Calculated properties

At the LC-ωPBE-D3(BJ)/SMD//B3LYP-D4 level, the aqueous cleavage of the Ge-O bond of Ge(OH)3-OGe(OH)3 (a cluster model of GeO2) by HF (2 further explicit waters, etchant at 1 mol/L, associative path) (remark: this method missed its lab check; in ωB97M-V/SMD it lies below a neighboring minimum, so is no barrier from that side) shows a Gibbs energy of the second transition state relative to the separated reactants (H transfer, 25 °C) of 24.0 kJ/mol.

According to LC-ωPBE-D3(BJ)/SMD//B3LYP-D4, the reaction of H3PO4 with ScCl2(H2O)–NHSc(OH)2(H2O) (model compound for ScN) that cleaves the Sc–N linkage in aqueous solution (3 further explicit waters, etchant at 1 mol/L, a path on which the metal first binds the new group) (remark: this method missed its lab check; no saddle was found, so a constrained structure stands in for it; includes the metal's uptake of water; the metal may hold too few waters; forms with a further bridge, which can be much lower, were left out) has a Gibbs energy of the second transition state relative to the separated reactants (Sc-N breaks, 25 °C) of -87.8 kJ/mol.

At the PBE0-D3(BJ)/SMD//B3LYP-D4 level, the solution-phase Si-Si bond oxidation of SiF3-SiH2OH (Si cluster model, oxidizer: H2O2, solvent: water) (3 further explicit waters, etchant at 1 mol/L, multistep oxidation) (remark: this method missed its lab check; in ωB97M-V/SMD it lies below a neighboring minimum, so is no barrier from that side) shows a Gibbs energy of the second transition state relative to the separated reactants (H transfer, 25 °C) of 18.5 kJ/mol.

According to PBE0-D3(BJ)/SMD//B3LYP-D4, the wet-etch reaction in which aqueous NH2O⁻ breaks the Si-Si bond of silicon modeled as a SiHF2-SiH3 cluster (3 further explicit waters, etchant at 1 mol/L, associative path) (remark: this method missed its lab check; in ωB97M-V/SMD it lies below a neighboring minimum, so is no barrier from that side) has a Gibbs energy of the second transition state relative to the separated reactants (Si-O forms, 25 °C) of -8.3 kJ/mol and a Gibbs energy of the third transition state relative to the separated reactants (H transfer, 25 °C) of -12.1 kJ/mol.

At the ωB97M-V/C-PCM//B3LYP-D4 level, the aqueous cleavage of the Ge-Ge bond of Ge(GeH3)3-GeH3 (a cluster model of germanium) by water (helped by H3PO4) (3 further explicit waters, etchant at 1 mol/L, direct path with no adduct) (remark: this method missed its lab check; in ωB97M-V/SMD it lies below a neighboring minimum, so is no barrier from that side) shows a Gibbs energy of the second transition state relative to the separated reactants (H transfer, 25 °C) of 181.8 kJ/mol.

According to DLPNO-CCSD(T)/CBS//B3LYP-D4 plus ωB97M-V/SMD solvation, the oxidation of the Si-Si bond in the silicon cluster model SiH2(OH)-SiH3 by aqueous H2O2/HCl (3 further explicit waters, etchant at 1 mol/L, its parts already together, multistep oxidation) (remark: this method missed its lab check; in ωB97M-V/SMD it lies below a neighboring minimum, so is no barrier from that side) has a Gibbs energy of the second transition state relative to the separated reactants (H transfer, 25 °C) of 44.1 kJ/mol.

According to LC-ωPBE-D3(BJ)/SMD//B3LYP-D4, Ge–Si bond scission in aqueous Ge(SiH3)2(OH)-SiH3, a molecular model of SiGe, by H2O with the aid of NH3 (3 further explicit waters, etchant at 1 mol/L, associative path) (remark: this method missed its lab check; no saddle was found, so a constrained structure stands in for it) has a Gibbs energy of the second transition state relative to the separated reactants (Ge-Si breaks, 25 °C) of 129.4 kJ/mol.

At the r2SCAN-D4/SMD//B3LYP-D4 level, Si–N scission in SiCN by F⁻(aq) with NH4⁺(aq) (cluster model: Si(CH3)3-NHSiH3) (3 further explicit waters, etchant at 1 mol/L, its parts already together, associative path) (remark: this method missed its lab check; in ωB97M-V/SMD it lies below a neighboring minimum, so is no barrier from that side) shows a Gibbs energy of the second transition state relative to the separated reactants (Si-N breaks, 25 °C) of 41.6 kJ/mol.